First-principles data

compound & symmetry & theory & E$_{f}$ [eV atom⁻¹] \\
\hline
orthorhombic TiTaMo$_{4}$ & Cmmm & DFT (PBEsol) & -0.18 \\